Relaxed structures from a DFT study of CH3CHI adsorbed on Ir(111) precovered with 11.6 F per nm²

They can include metastable forms and reference structures, such as a clean host or a free molecule. Learned potentials proposed many of the starting structures, and made any amorphous part.

A slab (C2F12H4IIr96), relaxed in rev-vdW-DF2 with the first 64 atoms held:
115
Lattice="10.9144 0 0 -5.4572 9.4522 0 0 0 27.5" pbc="T T F"
Ir 1.364 0.788 6
Ir 4.093 0.788 6
Ir 6.822 0.788 6
Ir 9.55 0.788 6
Ir 0 3.151 6
Ir 2.729 3.151 6
Ir 5.457 3.151 6
Ir 8.186 3.151 6
Ir -1.364 5.514 6
Ir 1.364 5.514 6
Ir 4.093 5.514 6
Ir 6.822 5.514 6
Ir -2.729 7.877 6
Ir 0 7.877 6
Ir 2.729 7.877 6
Ir 5.457 7.877 6
Ir 0 0 8.228
Ir 2.729 0 8.228
Ir 5.457 0 8.228
Ir 8.186 0 8.228
Ir -1.364 2.363 8.228
Ir 1.364 2.363 8.228
Ir 4.093 2.363 8.228
Ir 6.822 2.363 8.228
Ir -2.729 4.726 8.228
Ir 0 4.726 8.228
Ir 2.729 4.726 8.228
Ir 5.457 4.726 8.228
Ir -4.093 7.089 8.228
Ir -1.364 7.089 8.228
Ir 1.364 7.089 8.228
Ir 4.093 7.089 8.228
Ir 0 1.575 10.456
Ir 2.729 1.575 10.456
Ir 5.457 1.575 10.456
Ir 8.186 1.575 10.456
Ir -1.364 3.938 10.456
Ir 1.364 3.938 10.456
Ir 4.093 3.938 10.456
Ir 6.822 3.938 10.456
Ir -2.729 6.301 10.456
Ir 0 6.301 10.456
Ir 2.729 6.301 10.456
Ir 5.457 6.301 10.456
Ir -4.093 8.665 10.456
Ir -1.364 8.665 10.456
Ir 1.364 8.665 10.456
Ir 4.093 8.665 10.456
Ir 1.364 0.788 12.684
Ir 4.093 0.788 12.684
Ir 6.822 0.788 12.684
Ir 9.55 0.788 12.684
Ir 0 3.151 12.684
Ir 2.729 3.151 12.684
Ir 5.457 3.151 12.684
Ir 8.186 3.151 12.684
Ir -1.364 5.514 12.684
Ir 1.364 5.514 12.684
Ir 4.093 5.514 12.684
Ir 6.822 5.514 12.684
Ir -2.729 7.877 12.684
Ir 0 7.877 12.684
Ir 2.729 7.877 12.684
Ir 5.457 7.877 12.684
Ir 5.464 0.003 14.949
Ir 9.546 2.346 14.862
Ir 1.383 2.367 14.918
Ir 6.819 2.36 14.935
Ir 0.017 4.734 14.917
Ir 8.17 4.726 14.911
Ir -1.358 7.085 14.945
Ir 4.093 7.08 14.944
Ir 6.822 7.082 14.944
Ir -2.722 9.449 14.943
Ir 2.717 9.449 14.907
Ir 5.462 9.426 14.898
Ir 4.102 2.363 14.956
Ir 2.736 4.726 14.953
Ir 5.453 4.721 14.954
Ir 1.374 7.092 14.952
Ir -0.01 1.579 17.025
Ir -1.354 3.898 17.024
Ir 2.708 1.573 17.092
Ir 5.483 1.572 17.101
Ir 1.337 3.917 17.098
Ir 4.093 3.936 17.102
Ir 6.851 3.919 17.094
Ir -2.715 6.267 17.087
Ir 0 6.274 17.096
Ir 2.736 6.309 17.103
Ir 5.463 6.309 17.1
Ir -4.094 8.669 17.083
Ir -1.359 8.658 17.088
Ir 1.38 8.677 17.092
Ir 4.111 8.695 17.107
Ir 8.259 1.6 17.199
F 2.675 1.566 18.997
F 5.451 1.571 19.012
F 1.288 3.874 19.017
F 4.08 3.933 18.996
F 6.764 3.95 19.009
F -2.697 6.221 18.994
F -0.017 6.236 18.999
F 2.735 6.304 19.011
F 5.447 6.342 19.014
F -4.038 8.644 19.006
F -1.36 8.648 18.982
F 1.325 8.65 19.015
C 8.452 1.623 19.275
H 7.45 1.408 19.677
H -0.643 2.785 19.686
I 4.136 9.179 19.667
H 8.719 3.7 19.752
C 9.207 2.732 19.966
H 9.163 2.614 21.064

A slab (C2F12H4IIr96), relaxed in rev-vdW-DF2 with the first 64 atoms held:
115
Lattice="10.9144 0 0 -5.4572 9.4522 0 0 0 27.5" pbc="T T F"
Ir 1.364 0.788 6
Ir 4.093 0.788 6
Ir 6.822 0.788 6
Ir 9.55 0.788 6
Ir 0 3.151 6
Ir 2.729 3.151 6
Ir 5.457 3.151 6
Ir 8.186 3.151 6
Ir -1.364 5.514 6
Ir 1.364 5.514 6
Ir 4.093 5.514 6
Ir 6.822 5.514 6
Ir -2.729 7.877 6
Ir 0 7.877 6
Ir 2.729 7.877 6
Ir 5.457 7.877 6
Ir 0 0 8.228
Ir 2.729 0 8.228
Ir 5.457 0 8.228
Ir 8.186 0 8.228
Ir -1.364 2.363 8.228
Ir 1.364 2.363 8.228
Ir 4.093 2.363 8.228
Ir 6.822 2.363 8.228
Ir -2.729 4.726 8.228
Ir 0 4.726 8.228
Ir 2.729 4.726 8.228
Ir 5.457 4.726 8.228
Ir -4.093 7.089 8.228
Ir -1.364 7.089 8.228
Ir 1.364 7.089 8.228
Ir 4.093 7.089 8.228
Ir 0 1.575 10.456
Ir 2.729 1.575 10.456
Ir 5.457 1.575 10.456
Ir 8.186 1.575 10.456
Ir -1.364 3.938 10.456
Ir 1.364 3.938 10.456
Ir 4.093 3.938 10.456
Ir 6.822 3.938 10.456
Ir -2.729 6.301 10.456
Ir 0 6.301 10.456
Ir 2.729 6.301 10.456
Ir 5.457 6.301 10.456
Ir -4.093 8.665 10.456
Ir -1.364 8.665 10.456
Ir 1.364 8.665 10.456
Ir 4.093 8.665 10.456
Ir 1.364 0.788 12.684
Ir 4.093 0.788 12.684
Ir 6.822 0.788 12.684
Ir 9.55 0.788 12.684
Ir 0 3.151 12.684
Ir 2.729 3.151 12.684
Ir 5.457 3.151 12.684
Ir 8.186 3.151 12.684
Ir -1.364 5.514 12.684
Ir 1.364 5.514 12.684
Ir 4.093 5.514 12.684
Ir 6.822 5.514 12.684
Ir -2.729 7.877 12.684
Ir 0 7.877 12.684
Ir 2.729 7.877 12.684
Ir 5.457 7.877 12.684
Ir 2.747 -0.001 14.939
Ir 8.177 0.004 14.897
Ir 1.374 2.364 14.937
Ir 6.816 2.366 14.927
Ir 9.553 2.351 14.872
Ir 0.014 4.731 14.93
Ir 5.447 4.726 14.944
Ir 8.176 4.725 14.92
Ir -4.088 7.079 14.935
Ir -1.353 7.084 14.946
Ir 4.091 7.085 14.94
Ir -5.441 9.435 14.887
Ir 5.466 0.002 14.95
Ir 4.098 2.364 14.954
Ir 2.729 4.727 14.953
Ir 1.374 7.096 14.954
Ir 0.015 1.55 17.068
Ir 2.723 1.569 17.096
Ir 5.485 1.573 17.101
Ir 8.218 1.631 17.143
Ir -1.35 3.909 17.058
Ir 1.343 3.917 17.102
Ir 4.082 3.939 17.097
Ir 6.82 3.937 17.076
Ir -2.713 6.271 17.086
Ir 0.01 6.287 17.099
Ir 2.739 6.319 17.106
Ir 5.457 6.316 17.092
Ir -4.066 8.649 17.066
Ir -1.344 8.659 17.091
Ir 1.404 8.688 17.101
Ir 4.112 8.684 17.076
F 2.692 1.555 19.004
F 5.474 1.573 19.013
H -1.142 3.705 19.033
F 1.282 3.868 19.023
F 4.056 3.937 18.992
F 6.66 3.985 18.986
F -2.696 6.218 18.997
F 0 6.253 19.005
F 2.754 6.335 19.011
F 5.439 6.364 19.001
F -4.023 8.603 19.017
F -1.332 8.649 18.988
F 1.466 8.711 19.027
C 8.497 1.853 19.205
I 10.062 0.309 19.455
H 7.602 1.483 19.729
C 9.093 3.13 19.76
H 8.313 3.835 20.063
H -1.108 2.98 20.588

A slab (C2F12H4IIr96), relaxed in rev-vdW-DF2 with the first 64 atoms held:
115
Lattice="10.9144 0 0 -5.4572 9.4522 0 0 0 27.5" pbc="T T F"
Ir 1.364 0.788 6
Ir 4.093 0.788 6
Ir 6.822 0.788 6
Ir 9.55 0.788 6
Ir 0 3.151 6
Ir 2.729 3.151 6
Ir 5.457 3.151 6
Ir 8.186 3.151 6
Ir -1.364 5.514 6
Ir 1.364 5.514 6
Ir 4.093 5.514 6
Ir 6.822 5.514 6
Ir -2.729 7.877 6
Ir 0 7.877 6
Ir 2.729 7.877 6
Ir 5.457 7.877 6
Ir 0 0 8.228
Ir 2.729 0 8.228
Ir 5.457 0 8.228
Ir 8.186 0 8.228
Ir -1.364 2.363 8.228
Ir 1.364 2.363 8.228
Ir 4.093 2.363 8.228
Ir 6.822 2.363 8.228
Ir -2.729 4.726 8.228
Ir 0 4.726 8.228
Ir 2.729 4.726 8.228
Ir 5.457 4.726 8.228
Ir -4.093 7.089 8.228
Ir -1.364 7.089 8.228
Ir 1.364 7.089 8.228
Ir 4.093 7.089 8.228
Ir 0 1.575 10.456
Ir 2.729 1.575 10.456
Ir 5.457 1.575 10.456
Ir 8.186 1.575 10.456
Ir -1.364 3.938 10.456
Ir 1.364 3.938 10.456
Ir 4.093 3.938 10.456
Ir 6.822 3.938 10.456
Ir -2.729 6.301 10.456
Ir 0 6.301 10.456
Ir 2.729 6.301 10.456
Ir 5.457 6.301 10.456
Ir -4.093 8.665 10.456
Ir -1.364 8.665 10.456
Ir 1.364 8.665 10.456
Ir 4.093 8.665 10.456
Ir 1.364 0.788 12.684
Ir 4.093 0.788 12.684
Ir 6.822 0.788 12.684
Ir 9.55 0.788 12.684
Ir 0 3.151 12.684
Ir 2.729 3.151 12.684
Ir 5.457 3.151 12.684
Ir 8.186 3.151 12.684
Ir -1.364 5.514 12.684
Ir 1.364 5.514 12.684
Ir 4.093 5.514 12.684
Ir 6.822 5.514 12.684
Ir -2.729 7.877 12.684
Ir 0 7.877 12.684
Ir 2.729 7.877 12.684
Ir 5.457 7.877 12.684
Ir 2.736 0.001 14.941
Ir 10.904 0.003 14.896
Ir -1.345 2.367 14.912
Ir 1.382 2.356 14.943
Ir 6.814 2.367 14.923
Ir -2.721 4.716 14.938
Ir 0.013 4.722 14.945
Ir 2.743 4.719 14.949
Ir 5.462 4.728 14.949
Ir -4.082 7.084 14.896
Ir -1.353 7.086 14.939
Ir 1.369 7.08 14.943
Ir 4.09 7.089 14.91
Ir 0.002 9.45 14.947
Ir 2.719 9.439 14.899
Ir 4.098 2.36 14.953
Ir 8.204 1.556 17.038
Ir 0.008 1.55 17.077
Ir 2.74 1.554 17.098
Ir 5.493 1.57 17.1
Ir -1.365 3.906 17.09
Ir 1.378 3.926 17.09
Ir 4.12 3.946 17.104
Ir 6.839 3.929 17.1
Ir -2.721 6.288 17.077
Ir 0.006 6.292 17.085
Ir 2.755 6.294 17.088
Ir 5.474 6.321 17.096
Ir -4.1 8.649 17.075
Ir -1.371 8.656 17.094
Ir 1.375 8.667 17.094
Ir 4.057 8.705 17.154
F 2.763 1.533 19.001
F 0.164 1.567 18.991
F 5.534 1.566 19.006
F -1.37 3.847 18.998
F 1.377 3.921 18.984
F 6.845 3.933 19.015
F 4.147 3.956 19.008
F 2.717 6.186 19.013
F -2.701 6.278 19.024
F 0.003 6.278 18.981
F -1.404 8.647 19.002
F 1.317 8.644 19.013
C 3.98 8.657 19.237
I 6.014 7.731 19.47
H 3.406 7.757 19.489
H 8.745 1.253 19.559
C 9.087 0.369 20.138
H 8.25 0.06 20.779
H 9.915 0.736 20.755

A slab (C2F12H4IIr96), relaxed in rev-vdW-DF2 with the first 64 atoms held:
115
Lattice="10.9144 0 0 -5.4572 9.4522 0 0 0 27.5" pbc="T T F"
Ir 1.364 0.788 6
Ir 4.093 0.788 6
Ir 6.822 0.788 6
Ir 9.55 0.788 6
Ir 0 3.151 6
Ir 2.729 3.151 6
Ir 5.457 3.151 6
Ir 8.186 3.151 6
Ir -1.364 5.514 6
Ir 1.364 5.514 6
Ir 4.093 5.514 6
Ir 6.822 5.514 6
Ir -2.729 7.877 6
Ir 0 7.877 6
Ir 2.729 7.877 6
Ir 5.457 7.877 6
Ir 0 0 8.228
Ir 2.729 0 8.228
Ir 5.457 0 8.228
Ir 8.186 0 8.228
Ir -1.364 2.363 8.228
Ir 1.364 2.363 8.228
Ir 4.093 2.363 8.228
Ir 6.822 2.363 8.228
Ir -2.729 4.726 8.228
Ir 0 4.726 8.228
Ir 2.729 4.726 8.228
Ir 5.457 4.726 8.228
Ir -4.093 7.089 8.228
Ir -1.364 7.089 8.228
Ir 1.364 7.089 8.228
Ir 4.093 7.089 8.228
Ir 0 1.575 10.456
Ir 2.729 1.575 10.456
Ir 5.457 1.575 10.456
Ir 8.186 1.575 10.456
Ir -1.364 3.938 10.456
Ir 1.364 3.938 10.456
Ir 4.093 3.938 10.456
Ir 6.822 3.938 10.456
Ir -2.729 6.301 10.456
Ir 0 6.301 10.456
Ir 2.729 6.301 10.456
Ir 5.457 6.301 10.456
Ir -4.093 8.665 10.456
Ir -1.364 8.665 10.456
Ir 1.364 8.665 10.456
Ir 4.093 8.665 10.456
Ir 1.364 0.788 12.684
Ir 4.093 0.788 12.684
Ir 6.822 0.788 12.684
Ir 9.55 0.788 12.684
Ir 0 3.151 12.684
Ir 2.729 3.151 12.684
Ir 5.457 3.151 12.684
Ir 8.186 3.151 12.684
Ir -1.364 5.514 12.684
Ir 1.364 5.514 12.684
Ir 4.093 5.514 12.684
Ir 6.822 5.514 12.684
Ir -2.729 7.877 12.684
Ir 0 7.877 12.684
Ir 2.729 7.877 12.684
Ir 5.457 7.877 12.684
Ir 2.725 0.005 14.935
Ir 6.834 2.34 14.91
Ir -1.357 2.353 14.937
Ir 1.363 2.364 14.947
Ir 4.097 2.363 14.94
Ir -2.711 4.72 14.875
Ir 0.005 4.706 14.913
Ir 5.449 4.73 14.915
Ir -1.352 7.098 14.889
Ir 1.373 7.077 14.949
Ir 6.82 7.089 14.931
Ir 0.015 9.45 14.934
Ir 2.724 4.724 14.951
Ir 4.096 7.082 14.957
Ir 2.74 9.437 14.952
Ir 5.458 9.444 14.952
Ir 6.854 3.95 17.019
Ir 0.002 1.575 17.092
Ir 2.735 1.582 17.083
Ir 5.482 1.593 17.083
Ir 8.185 1.585 17.091
Ir 4.123 3.942 17.089
Ir 1.342 3.95 17.097
Ir -2.712 6.294 17.068
Ir -0.025 6.294 17.092
Ir 2.722 6.292 17.107
Ir 5.504 6.27 17.1
Ir -4.073 8.641 17.089
Ir 1.362 8.644 17.1
Ir 4.103 8.648 17.104
Ir -1.353 8.684 17.06
Ir -1.388 3.906 17.208
F 0.081 1.46 18.989
F 8.132 1.518 19.009
F 2.744 1.592 18.98
F 5.505 1.638 18.987
F 4.162 3.941 18.993
F 1.4 3.993 19.014
F 5.597 6.215 19.02
F 2.718 6.295 19.011
F -4.033 8.599 18.997
F 1.333 8.603 19.007
F 4.111 8.634 19
F -1.339 8.758 19.012
C -1.757 4.038 19.304
H 8.059 4.011 19.429
I -1.423 6.221 19.443
H 9.569 2.306 20.472
C -1.077 3.369 20.467
H 0.012 3.461 20.457
H -1.477 3.808 21.399

A slab (C2F12H4IIr96), relaxed in rev-vdW-DF2 with the first 64 atoms held:
115
Lattice="10.9144 0 0 -5.4572 9.4522 0 0 0 27.5" pbc="T T F"
Ir 1.364 0.788 6
Ir 4.093 0.788 6
Ir 6.822 0.788 6
Ir 9.55 0.788 6
Ir 0 3.151 6
Ir 2.729 3.151 6
Ir 5.457 3.151 6
Ir 8.186 3.151 6
Ir -1.364 5.514 6
Ir 1.364 5.514 6
Ir 4.093 5.514 6
Ir 6.822 5.514 6
Ir -2.729 7.877 6
Ir 0 7.877 6
Ir 2.729 7.877 6
Ir 5.457 7.877 6
Ir 0 0 8.228
Ir 2.729 0 8.228
Ir 5.457 0 8.228
Ir 8.186 0 8.228
Ir -1.364 2.363 8.228
Ir 1.364 2.363 8.228
Ir 4.093 2.363 8.228
Ir 6.822 2.363 8.228
Ir -2.729 4.726 8.228
Ir 0 4.726 8.228
Ir 2.729 4.726 8.228
Ir 5.457 4.726 8.228
Ir -4.093 7.089 8.228
Ir -1.364 7.089 8.228
Ir 1.364 7.089 8.228
Ir 4.093 7.089 8.228
Ir 0 1.575 10.456
Ir 2.729 1.575 10.456
Ir 5.457 1.575 10.456
Ir 8.186 1.575 10.456
Ir -1.364 3.938 10.456
Ir 1.364 3.938 10.456
Ir 4.093 3.938 10.456
Ir 6.822 3.938 10.456
Ir -2.729 6.301 10.456
Ir 0 6.301 10.456
Ir 2.729 6.301 10.456
Ir 5.457 6.301 10.456
Ir -4.093 8.665 10.456
Ir -1.364 8.665 10.456
Ir 1.364 8.665 10.456
Ir 4.093 8.665 10.456
Ir 1.364 0.788 12.684
Ir 4.093 0.788 12.684
Ir 6.822 0.788 12.684
Ir 9.55 0.788 12.684
Ir 0 3.151 12.684
Ir 2.729 3.151 12.684
Ir 5.457 3.151 12.684
Ir 8.186 3.151 12.684
Ir -1.364 5.514 12.684
Ir 1.364 5.514 12.684
Ir 4.093 5.514 12.684
Ir 6.822 5.514 12.684
Ir -2.729 7.877 12.684
Ir 0 7.877 12.684
Ir 2.729 7.877 12.684
Ir 5.457 7.877 12.684
Ir 8.181 0 14.944
Ir -1.356 2.361 14.947
Ir 1.361 2.365 14.916
Ir 4.108 2.353 14.865
Ir 6.829 2.35 14.938
Ir 2.727 4.732 14.918
Ir 5.486 4.729 14.912
Ir -4.087 7.081 14.945
Ir -1.349 7.077 14.95
Ir 1.37 7.086 14.941
Ir 4.094 7.088 14.944
Ir -5.456 9.448 14.942
Ir -2.727 9.425 14.908
Ir -0.002 9.445 14.914
Ir -2.714 4.716 14.953
Ir 0.008 4.723 14.951
Ir 2.777 1.587 17.032
Ir 4.107 3.896 17.031
Ir 0.045 1.573 17.087
Ir 8.196 1.581 17.086
Ir -1.341 3.935 17.094
Ir 1.423 3.912 17.096
Ir 6.8 3.923 17.097
Ir -2.724 6.29 17.093
Ir 0.02 6.299 17.098
Ir 2.744 6.281 17.097
Ir 5.45 6.278 17.089
Ir -4.083 8.673 17.082
Ir -1.378 8.676 17.079
Ir 1.35 8.693 17.141
Ir 4.087 8.658 17.094
Ir 5.425 1.581 17.217
F 0.101 1.572 18.991
F 8.324 1.641 19.008
F -1.321 3.938 18.989
F 1.512 3.868 19.015
F 6.827 3.986 19.02
F -2.733 6.279 18.987
F 0.021 6.266 19.011
F 2.739 6.283 19.02
F 5.433 6.25 18.994
F -1.485 8.566 19.007
F -4.067 8.698 18.988
F 4.11 8.662 19.007
C 5.517 1.513 19.286
H 6.345 2.162 19.596
I 1.131 8.968 19.704
H 3.401 1.13 19.758
H 4.019 2.795 20.03
C 4.269 1.719 20.093
H 4.431 1.492 21.161
